Calculated properties

Formula, Symmetry, System, Functional, Remark, Result
orthorhombic strontium zinc oxide, Pnma, -, "derived from HSE06, and from the study of doping limits (r2SCAN+rVV10, against HSE06's band edges)", -, energy difference between the n-type and p-type doping limits 3.54 eV
NaGeTaO5, C2/c, -, HSE06, -, calculated smallest valence-to-conduction band separation at the same k-point 5.25 eV; D_calc 5.69 g cm⁻³; energy above the convex hull of competing phases -25 meV per atom
tetragonal praseodymium copper germanide PrCu2Ge2 (102), I4/mmm, -, r²SCAN, -, WF 3.47 eV
NbMo5, Cmmm, (001) surface, RPBE, "on the NbMo2 side of (001), next to Mo and Nb, at a higher saddle than the lowest, with the bond at 1.18 Å", DFT-RPBE transition state energy for dissociative chemisorption of N2 -0.187 eV
cubic cadmium beryllium telluride Cd3BeTe4 (110), P-43m, -, r2SCAN+rVV10, -, surface formation energy 0.39 J m-2
cubic ZrGe7F32, I-43m, -, optB86b-vdW, -, magnetization M 0.00 μB per atom
tetragonal Fe3Co intermetallic, P4/mmm, -, r2SCAN+rVV10, -, modulus of rigidity (G) 112 GPa; Young's modulus 285 GPa
tetragonal Hf4FeSn2 intermetallic, I4/mcm, -, r²SCAN, -, maximum local magnetic moment 1.77 Bohr magnetons; magnetic polarization J 0.00 T; modulus of the electron spin polarization P(E_F) 17 %; energy of the lowest non-ferromagnetic order relative to the ferromagnetic state 17 meV per magnetic atom
orthorhombic scandium platinum sulfide Sc7Pt2S2, Imm2, -, r²SCAN, -, mean atomic volume 19.7 Å³/atom
Ca7CuPd8Te8O48, P-1, -, r2SCANh, the magnetic order is undecided, magnetization M 0.01 μB per atom
tetragonal sodium thulium molybdenum oxide NaTmMo2O8, P4/nnc, -, r²SCAN, -, modulus of rigidity (G) 35 GPa; Young's modulus 88 GPa
monoclinic indium gallium nitride InGa3N4, Cm, -, "a search for hops corrected in HSE06 (with a learned potential, which alone relaxed some or all structures)", -, lowest barrier to long-range interstitial Cu migration with the HSE06 hybrid functional 0.302 eV
tetragonal In2TeS4, I4/m, -, DD-r2SCANH with spin-orbit coupling, -, calculated bandgap energy 2.67 eV
orthorhombic FeAl6 intermetallic, Cmcm, -, revTPSS, -, magnetization M 0.00 μB per atom
cubic potassium bismuth telluride K3BiTe3, P2_13, neutral tellurium monovacancy (V_Te), r2SCAN+rVV10, -, vacancy-induced Δμ_tot 0.00 Bohr magnetons
tetragonal silver palladium platinum sulfide AgPd2PtS4, P4_2/m, -, HSE06, -, calculated bandgap energy 0.00 eV
YCu5Al7, Imm2, (001) surface, the study of adsorption in HSE06 (starting from r2SCAN's structures), -, chlorine adsorption energy calculated with the HSE06 hybrid functional -1.713 eV
CaTi2O5, Pmmn, -, r2SCANh, -, magnetization M 0.00 μB per atom
tetragonal Fe7GaAl4 intermetallic, P4/mmm, -, r²SCAN, -, E_f -0.12 eV atom⁻¹
Li12Fe4SbO3(HPO4)3(PO4)4(OH), P1, "gap: own, wavelength: 589, thickness: 500", "r2SCAN+U with independent particles and r2SCAN+U's gap, where absorption reaches 1 per μm", -, photon energy at which the absorption coefficient reaches 1 μm⁻¹ 2.24 eV
tetragonal neodymium bismuth nitride Nd2BiN, P4/nmm, -, r2SCAN+rVV10, -, mean atomic volume 25.9 Å³/atom
walstromite (BaCa2Si3O9), -, -, r²SCAN, -, E_f -3.27 eV atom⁻¹
Li2Mn2Si4O11, P-1, -, r2SCAN+U, -, compression modulus 78 GPa
triclinic La15ScSi24O72, P1, -, HSE06, -, calculated band gap including spin-orbit coupling 6.13 eV